| Compound | Symmetry | Functional | Maximum atom-resolved spin moment [Bohr magnetons] |
|---|---|---|---|
| BaB2VO6 | R-3, no. 148 | TM | 0.970 |